crystal & theory & remark & result \\
\hline
TaN(10-10) (P-62m)/Ag$_{2}$SeO$_{4}$(001) Schottky contact & r2SCAN+rVV10 with HSE06 band edges & this method failed a lab check: a barrier's change between two metals on one substrate & Schottky barrier Φ$_{n}$ -0.0576 eV; Schottky barrier Φ$_{p}$ 2.09 eV \\
Pb(001) on Ta2O5(100) (B-type pentoxide structure) & r2SCAN+rVV10 with HSE06 band edges & - & Schottky barrier Φ$_{n}$ 0.413 eV \\
Fm-3m Cu(100) on Fd-3m ZnAl2S4(100) & r2SCAN+rVV10 with HSE06 band edges & this method failed a lab check: a barrier's change between two metals on one substrate & Schottky barrier Φ$_{n}$ 1.06 eV; Schottky barrier Φ$_{p}$ 2.35 eV \\
Fm-3m Au(110) on C2/m MgMoO4(110) & r2SCAN+rVV10 with HSE06 band edges & this method failed a lab check: a barrier's change between two metals on one substrate & Schottky barrier Φ$_{n}$ 1.58 eV; Schottky barrier Φ$_{p}$ 3.54 eV \\
I4/mcm CuAl2(110) on P63mc CdSe(10-10) & r2SCAN+rVV10 with HSE06 band edges & this method failed a lab check: a barrier's change between two metals on one substrate & Schottky barrier Φ$_{n}$ -0.129 eV; Schottky barrier Φ$_{p}$ 1.59 eV \\
AlAs(110)/TaB$_{2}$ interface & r2SCAN with HSE06 band edges & this method failed a lab check: a barrier's change between two contacts on one III–V crystal; this method failed a lab check: a barrier's change between two nitrides or other such compounds on Si or Ge & Schottky barrier Φ$_{n}$ 0.428 eV; Schottky barrier Φ$_{p}$ 1.56 eV \\
PdSi(111)/BP(110) Schottky contact & r2SCAN+rVV10 with HSE06 band edges & this method failed a lab check: a barrier's change between two metals on one substrate & Schottky barrier Φ$_{n}$ 1.35 eV; Schottky barrier Φ$_{p}$ 0.602 eV \\
Fm-3m Au(100) on I4/mmm Ba2ZnN2(001) & r2SCAN+rVV10 with HSE06 band edges & this method failed a lab check: a barrier's change between two metals on one substrate & Schottky barrier Φ$_{n}$ 0.971 eV; Schottky barrier Φ$_{p}$ 0.213 eV \\
GaP(001)/Pd$_{2}$Si interface & r2SCAN with HSE06 band edges & this method failed a lab check: a barrier's change between two contacts on one III–V crystal; this method failed a lab check: a barrier's change between two nitrides or other such compounds on Si or Ge & Schottky barrier Φ$_{n}$ 1.32 eV; Schottky barrier Φ$_{p}$ 0.911 eV \\
ThN(100)/SnO(001) Schottky contact & r2SCAN+rVV10 with HSE06 band edges & this method failed a lab check: a barrier's change between two metals on one substrate & Schottky barrier Φ$_{n}$ -0.335 eV; Schottky barrier Φ$_{p}$ 0.578 eV \\
P213 RhSi(100) on I4/mmm Ba2ZrO4(001) & r2SCAN+rVV10 with HSE06 band edges & this method failed a lab check: a barrier's change between two metals on one substrate & Schottky barrier Φ$_{n}$ 1.92 eV; Schottky barrier Φ$_{p}$ 2.69 eV \\
Re(0001)/Ca$_{2}$SnO$_{4}$(010) Schottky contact & r2SCAN+rVV10 with HSE06 band edges & this method failed a lab check: a barrier's change between two metals on one substrate & Schottky barrier Φ$_{n}$ 1.04 eV; Schottky barrier Φ$_{p}$ 3.44 eV \\